DFT results

According to rev-vdW-DF2, WS2 (4 layers, AbA/BaB/AcA/CaC polytype) (stacking written from the bottom layer up, anion sites capitalized) (remark: not checked against measurements) has a fixed lattice constant (a = a_monolayer) of 3.170 Å, an interlayer binding energy per unit area per interface of 22.73 meV/Å², an electrostatic potential difference (vacuum above minus vacuum below) of -61.3 mV and a P_2D (out of plane, positive upward) of -0.543 pC/m. According to DFT (LDA), a 5-layer stack of BN in Ab Bc Ab Ca Ab stacking (sites lettered from the bottom, anions in capitals) (remark: not checked against measurements) has a fixed lattice constant (a = a_monolayer) of 2.489 Å, an electrostatic potential difference (vacuum above minus vacuum below) of 3.6 mV and a P_2D (out of plane, positive upward) of 0.032 pC/m. At the rev-vdW-DF2 level, bilayer α-In2Se3 (tetrahedral sides facing each other) sliding from AcBbA BcCaB to AcBbA CaAbC stacking (under -2% biaxial strain, stacking listed bottom to top, anions in uppercase) (remark: not checked against measurements; a layer's own planes slip at some shifts, so it may keep its form only by symmetry) shows a lattice const. (fixed to the 1L value at this strain) of 3.976 Å, a change in the electrostatic potential jump, upper minus lower vacuum of 30.5 mV and a switchable out-of-plane polarization P_2D (half the absolute change in dipole per area) of 0.135 pC/m. At the rev-vdW-DF2 level, a 5-layer stack of WSe2 in AbA BcB CbC BaB AbA stacking (stacking written from the bottom layer up, anion sites capitalized) (remark: not checked against measurements) shows a fixed lattice constant (a = a_monolayer) of 3.299 Å, an interlayer binding energy per unit area per interface of 22.79 meV/Å², an electrostatic potential difference (vacuum above minus vacuum below) of -106.5 mV and a P_2D (out of plane, positive upward) of -0.943 pC/m.